Compound	Symmetry	System	Functional	Result
orthorhombic AlIrSr₂	Amm2	-	DFT-r2SCAN	modulus of elasticity in shear 19 GPa; E-modulus 48 GPa
trigonal As₂Rb₂Se₆Sn	P3̄	-	r2SCAN+rVV10	magnetic moment per atom 0.0 μ_B/atom
orthorhombic Cu₂NiO₆Te	Ibca	-	r2SCAN+U	V/N 11 Å^3/atom
hatchite (AgAs₂PbS₅Tl)	-	Ge replacing As (GeAs)	the study of a defect (r2SCAN+rVV10, against HSE06's band edges)	defect formation energy (DFE) with EF at the center of the band gap, under defect-favoring growth conditions 0.66 eV
trigonal SSb₂Sc₃	P3̄m1	-	DFT-r2SCAN	magnetic moment per atom 0.0 μ_B/atom
orthorhombic BPSi₂	Pca2₁	-	DFT-r2SCAN	modulus of elasticity in shear 97 GPa; E-modulus 231 GPa
tetragonal Fe₅Pd₇	P4/mmm	-	DFT-r2SCAN	mass density 10.17 g/cc; E_compound − E_competing phases 10 meV/atom; cohesive energy 4.47 eV/atom; Fermi-level density of states 0.62 per eV per atom
tetragonal Cu₁₁LiNb₄Te₁₆	I4̄2m	-	HSEsol	magnetic moment per atom 0.0 μ_B/atom